*Co(CO) → *Co + *CO on CoSi(100), Co/Si-terminated
functional: harmonic transition-state theory on r2SCAN+rVV10//rev-vdW-DF2
remark: the same calculation in rev-vdW-DF2 missed its lab check on barriers; the energy of spin polarization is rev-vdW-DF2's; no saddle, as the path falls straight to the products; the slab's lower magnetic state isn't used
log10(k1/s⁻¹), forward step, T = 200 °C: 8.2
log10(k1/s⁻¹), forward step, T = 300 °C: 8.9
log10(k1/s⁻¹), forward step, T = 400 °C: 9.3
log10 of the reverse reaction rate per site in s⁻¹ at unit coverages and 300 °C: 10.0

SiCl₃_ads on rhodium (111)
functional: RPBE//rev-vdW-DF2
remark: the same calculation in rev-vdW-DF2 missed its lab check
reaction energy to form it from the gases HCl, SiH₄ and H₂: -2.77 eV